DFT results

Formula	Case	Method	Remark	Result
the reaction H2* → 2 H* on Mo(321) precovered with 5.4 SiCl per nm²	1.11 nm² cell	optB88-vdW//rev-vdW-DF2	the same calculation in rev-vdW-DF2 missed its lab check on clean surfaces' barriers; the layer is metastable	energy of the transition state relative to the gas-phase reactant -0.15 eV; energy of the transition state less that on the clean surface, both relative to the gas 0.21 eV
reaction Ru(EtCp)(dmpd)* → Ru(dmpd)* + (EtCp)* on Ru(0001) precovered with 1.3 (EtCp) per nm²	1.59 nm² cell, dmpd: 2,4-dimethylpentadienyl	RPBE//rev-vdW-DF2	any barrier to entering the layer is left out; DFT didn't follow the whole path; the saddle is mainly another motion than the bond's breaking	energy of the transition state relative to the gas-phase reactant 2.53 eV